Simulation summary

Q: What does transition-state theory on rev-vdW-DF2//r²SCAN+rVV10 give for tricarbonyl(trimethylenemethane)ruthenium adsorbed on a full inhibitor layer of iodoethane (bound by EtI → C2H4* + I* + ½ H2; 2.5 per nm²), less one molecule per cell, on clean (0001) facet of Ru (10 Pa gas pressure, 1.57 nm² cell) (remark: not checked against measurements; the inhibitors move aside, over an unknown barrier; with estimated vibrations)?
A: The log10 of the equilibrium site occupancy (fraction of sites) by the intact molecule at 250 °C, neglecting reactions is 0.0.

Task: estimate the transition-state theory on rev-vdW-DF2//r²SCAN+rVV10 result for butylamine adsorbed on a-Al2O3 with a surface OH coverage of 7.2 per nm² (10 Pa gas pressure, 1.11 nm² cell) (remark: not checked against measurements; one patch of a glass that a learned potential made; the slab has a lower form).
Answer: log10 of the equilibrium site occupancy (fraction of sites) by the intact molecule at 250 °C, neglecting reactions -0.3

Q: What does transition-state theory on rev-vdW-DF2//r²SCAN+rVV10 give for tetrakis(dimethylamido)hafnium adsorbed on a full inhibitor layer of benzotriazole (bound by benzotriazole + NH2* → C6H4N3* + NH3; 3.4 per nm²), less one molecule per cell, on amorphous Si3N4 with 4.3 NH2 and 4.3 NH per nm² (1.16 nm² cell, gas at 10 Pa) (remark: not checked against measurements; one patch of a glass that a learned potential made; the slab has a lower form; with estimated vibrations)?
A: The log10 of the equilibrium site occupancy (fraction of sites) by the intact molecule at 250 °C, neglecting reactions is -7.6.

Q: What does transition-state theory on r²SCAN+rVV10 give for dicarbonyl(methylcyclopentadienyl)(nitrosyl)molybdenum adsorbed on a full inhibitor layer of (dimethylamino)trimethylsilane (bound by SiMe3(NMe2) → SiC5H14N* + ½ H2; 2.0 per nm²), less one molecule per cell, on clean (110) facet of W (10 Pa gas pressure, 1.48 nm² cell) (remark: not checked against measurements; with estimated vibrations)?
A: The log10 of the equilibrium site occupancy (fraction of sites) by the intact molecule at 250 °C, neglecting reactions is 0.0.

Task: estimate the transition-state theory on r²SCAN+rVV10 result for tetraisopropoxohafnium adsorbed on a-SiO2 with a surface OH coverage of 4.1 per nm² (10 Pa gas pressure, 1.45 nm² cell) (remark: not checked against measurements; one patch of a glass that a learned potential made; the slab has a lower form).
Answer: log10 of the equilibrium site occupancy (fraction of sites) by the intact molecule at 250 °C, neglecting reactions -1.4

Task: estimate the transition-state theory on optB88-vdW//r²SCAN+rVV10 result for tetrakis(dimethylamido)hafnium adsorbed on a full inhibitor layer of hexamethyldisilazane (bound by SiMe3(NHSiMe3) + H* → SiC3H9* + SiC3H11N; 2.5 per nm²) on a-HfO2 with a surface OH coverage of 6.7 per nm² (10 Pa gas pressure, 1.19 nm² cell) (remark: not checked against measurements; one patch of a glass that a learned potential made; with estimated vibrations).
Answer: log10 of the equilibrium site occupancy (fraction of sites) by the intact molecule at 250 °C, neglecting reactions -5.7